Simulation summary

Formula, Space group, Method, Calculated E_gap [eV], experiment
orthorhombic AlFeHf, "Amm2, #38", DFT (r2SCAN), 0.00, -
sapphire (Al₂O₃), -, an optimally tuned hybrid, 9.84, band gap 9.0 eV (sapphire)
tetragonal ordered Ba₃Sb₀.₅P₁.₅, "I-42d, #122", hybrid DFT (HSE06), 0.49, -
rhombohedral GaZnPS, "R3m, #160", r²SCAN+rVV10, 0.00, -